hafnium zirconium tin sulfide (HfZr$_{2}$SnS$_{8}$) (space group I-4, #82) (at 4 GPa) was studied in DFT (PBEsol), where its change in volume equals -3.615 %.

Within DFT (PBE), Mg$_{10}$RhNi$_{3}$ intermetallic (space group P6$_{3}$/mmc, #194) is found to have a volume of 18.0 Å³ per atom.

Al$_{8}$As$_{7}$P (space group Pmm2, #25) was studied in MS2 (remark: doubtful), where its mean electron mass equals 0.31 electron masses.

ruthenium cobalt nickel silicide (RuCo$_{2}$NiSi$_{8}$) (space group R3m, #160) (-4.5% uniaxial strain along [11-20]) was studied in DFT (PBEsol), where its density of states within about 0.4 eV of the Fermi level equals 0.312 states/eV per atom, its energy relative to the unstrained cell equals 11.62 meV/atom and its uniaxial stress, positive in tension equals -5.899 GPa.

Within GFN1-xTB (tight binding), 3C-SiC (space group F-43m, #216) (+2% biaxial strain in the (001) plane, other dimensions held) is found to have an energy relative to the unstrained cell of 12.76 meV/atom and a mean in-plane stress, positive in tension of 8.718 GPa.

Within revPBE, a 2D sheet of VSnSSe$_{3}$ is found to have a calculated band gap of 0.00 eV.

GeBi$_{2}$STe$_{3}$ (space group Imm2, #44) was studied in SevenNet-0 (machine-learned potential) (remark: without LO-TO splitting), where its top optical phonon equals 193 cm⁻¹.

Within DFT-LDA, MgZnO2 (space group P3m1) (+1.5% biaxial strain in the (0001) plane) is found to have a lattice constant a of 3.278 Å, a lattice constant c of 19.90 Å, a density of 4.365 g/cm³, a mean distance to the nearest neighbour of 1.961 Å, a shortest distance from O to its first shell of neighbours of 1.952 Å and a longest distance from O to its first shell of neighbours of 1.981 Å.

NbVMo2S8 (space group P-6m2) was studied in DFT-LDA, where its density of states within about 0.4 eV of the Fermi level equals 0.388 states/eV per atom, its spin polarisation near the Fermi level equals -3.36 % and its largest spin moment on one atom equals 0.266 μB.

Within r2SCAN+rVV10, EuAl2Si2 (space group P-3m1) (on the lattice of CaAl2Si2) (remark: doubtful) is found to have a density of states within about 0.2 eV of the Fermi level of 0.509 states/eV per atom and a spin polarisation near the Fermi level of 76.42 %.

Within GLLB-SC, potassium tantalum niobium oxide (K$_{2}$TaNbO$_{6}$) (space group R3m, #160) (at 6 GPa) is found to have a calculated smallest direct gap of 4.098 eV.

LaSnAlTiO$_{6}$ (space group F-43m, #216) was studied in TPSS, where its volume equals 11.5 Å³ per atom.